Calculated properties

the aqueous cleavage of the Ge-Ge bond of Ge(GeH3)(OH)2-GeH3 (a cluster model of germanium) by water, 6 further explicit waters, in pure water, direct path with no adduct
functional: LC-ωPBE-D3(BJ)/SMD//B3LYP-D4
remark: this method missed its lab check
Gibbs energy of the reactant complex relative to the separated reactants (25 °C): 8.5 kJ/mol
Gibbs energy of the first transition state relative to the separated reactants (Ge-O forms, Ge-Ge breaks and H transfer, 25 °C): 141.8 kJ/mol
Gibbs energy of the intermediate relative to the separated reactants (with the bond broken and a new group on the center, 25 °C): 138.0 kJ/mol
Gibbs energy of the product complex relative to the separated reactants (25 °C): 5.7 kJ/mol

the aqueous cleavage of the Si-O bond of Si(OSiH3)(OH)F-OSiH3 (a cluster model of SiO2) by HF with H3PO4, 3 further explicit waters, etchant at 1 mol/L, its parts already together, associative path
functional: r2SCAN-D4/SMD//B3LYP-D4
remark: this method missed its lab check
Gibbs energy of the reactant complex relative to the separated reactants (25 °C): 19.7 kJ/mol
Gibbs energy of the first transition state relative to the separated reactants (Si-F forms and H transfer, 25 °C): 31.2 kJ/mol
Gibbs energy of the second transition state relative to the separated reactants (H transfer, 25 °C): 24.4 kJ/mol
Gibbs energy of the second intermediate relative to the separated reactants (adduct, 25 °C): 26.9 kJ/mol
Gibbs energy of the third transition state relative to the separated reactants (Si-O breaks, 25 °C): 34.8 kJ/mol
Gibbs energy of the product complex relative to the separated reactants (25 °C): 12.3 kJ/mol